Task: estimate the PBEsol result for a (001)-oriented surface of VRh (P2/m) (6.5-Å-thick slab).
Answer: DOS within ~0.2 eV of E$_F$ 1.264 states/eV per atom

Task: estimate the rVV10 result for a 2D form of AsP (R$\bar{3}$m) (3 ML).
Answer: DOS within ~0.2 eV of E$_F$ 0.172 states/eV per atom

Q: What does r²SCAN give for a thin (101)-oriented layer of Ta$_4$PtNi (approximately 8 Å thick, with Pd on the outermost Ni sites)?
A: The DOS within ~0.2 eV of E$_F$ is 0.907 states/eV per atom.

Task: estimate the HSEsol result for a thin (100)-oriented layer of Hf$_2$Co$_2$In (film thickness ~7 Å, plane indexed on the ordered lattice, Ir replacing the outermost Co atoms).
Answer: DOS within ~0.2 eV of E$_F$ 0.521 states/eV per atom

Q: What does r²SCAN give for a (100)-oriented surface of V$_2$WSi$_2$ (P4/mbm) (9.7-Å-thick slab)?
A: The DOS within ~0.2 eV of E$_F$ is 0.685 states/eV per atom.

Q: What does r²SCAN give for a (001)-oriented surface of Y$_2$InN (Cmcm) (9.6-Å-thick slab)?
A: The DOS within ~0.2 eV of E$_F$ is 0.546 states/eV per atom.

Task: estimate the optB88-vdW result for a (11$\bar{2}$0)-oriented surface of CaLa$_2$Ir (R$\bar{3}$m) (4.1-Å-thick slab).
Answer: DOS within ~0.2 eV of E$_F$ 1.171 states/eV per atom

Task: estimate the LDA result for a (100)-oriented surface of CaLa$_2$Ni$_2$ (Cmmm) (4.1-Å-thick slab).
Answer: DOS within ~0.2 eV of E$_F$ 1.047 states/eV per atom

Q: What does HISS give for a thin (10$\bar{1}$0)-oriented layer of Sc$_2$InN (film thickness ~14 Å, plane indexed on the ordered lattice, Tl replacing the outermost In atoms)?
A: The DOS within ~0.2 eV of E$_F$ is 0.471 states/eV per atom.

Task: estimate the HSE06 result for Ag$_3$Cu$_2$Al$_3$ (R3m).
Answer: DOS within ~0.2 eV of E$_F$ 0.245 states/eV per atom

Q: What does PBEsol give for a (100)-oriented surface of Y$_4$SiSe$_3$ (I4/mmm) (8.6-Å-thick slab) (remark: doubtful)?
A: The DOS within ~0.2 eV of E$_F$ is 0.312 states/eV per atom.

Task: estimate the r²SCAN result for a (100)-oriented surface of Ti$_3$B$_4$ (Immm) (7.6-Å-thick slab).
Answer: DOS within ~0.2 eV of E$_F$ 0.426 states/eV per atom

Task: estimate the rev-vdW-DF2 result for a thin (010)-oriented layer of TiMo$_3$ (t$_{film}$ ≈ 9 Å, surface ∥ parent {110}_cubic).
Answer: DOS within ~0.2 eV of E$_F$ 1.001 states/eV per atom

Q: What does LDA give for the (100) surface of V4Al3 (I4/mmm) (7.8 Å film)?
A: The DOS within ~0.2 eV of E$_F$ is 0.933 states/eV per atom.

Task: estimate the WC result for a (100)-oriented surface of AgCuAu$_2$Sn$_2$ (Immm) (7.9-Å-thick slab) (remark: doubtful).
Answer: DOS within ~0.2 eV of E$_F$ 0.284 states/eV per atom

Q: What does r²SCAN+SOC give for a (110)-oriented surface of IrGe$_2$ (Fm$\bar{3}$m) (12.5-Å-thick slab) (remark: doubtful)?
A: The DOS within ~0.2 eV of E$_F$ is 0.376 states/eV per atom.

Q: What does HSE06 give for TiNi$_4$ (I4/m)?
A: The DOS within ~0.2 eV of E$_F$ is 0.784 states/eV per atom.

Task: estimate the vdW-DF-cx result for a (110)-oriented surface of TiV$_2$Ru (F$\bar{4}$3m) (10.6-Å-thick slab).
Answer: DOS within ~0.2 eV of E$_F$ 1.210 states/eV per atom

Task: estimate the r²SCAN result for a (10$\bar{1}$1)-oriented surface of CoCu (R$\bar{3}$m) (6.4-Å-thick slab).
Answer: DOS within ~0.2 eV of E$_F$ 0.684 states/eV per atom, spin polarisation near the Fermi level -53.55 % and max. atomic spin moment m$_s$ 1.997 μB

Q: What does optB88-vdW give for a (010)-oriented surface of Mg$_2$Y$_3$Au$_3$Zn (Amm2) (19.5-Å-thick slab)?
A: The DOS within ~0.2 eV of E$_F$ is 0.828 states/eV per atom.

Q: What does WC give for a (010)-oriented surface of CrCo$_2$ (Cmcm) (12.8-Å-thick slab) (remark: doubtful)?
A: The DOS within ~0.2 eV of E$_F$ is 1.218 states/eV per atom, the spin polarisation near the Fermi level is -11.39 % and the max. atomic spin moment m$_s$ is 1.113 μB.

Q: What does HSE12s give for a thin (10$\bar{1}$1)-oriented layer of Mg$_8$Ag$_6$Sn (film thickness ~13 Å, plane indexed on the ordered lattice, Zn replacing the outermost Ag atoms)?
A: The DOS within ~0.2 eV of E$_F$ is 0.374 states/eV per atom.

Task: estimate the PBEsol result for the (110) surface of TiTaNbIr (F-43m) (11.2 Å film).
Answer: DOS within ~0.2 eV of E$_F$ 0.967 states/eV per atom

Q: What does PBEsol give for a (010)-oriented surface of LaY$_5$Sb$_6$ (C2/m) (13.1-Å-thick slab)?
A: The DOS within ~0.2 eV of E$_F$ is 0.319 states/eV per atom.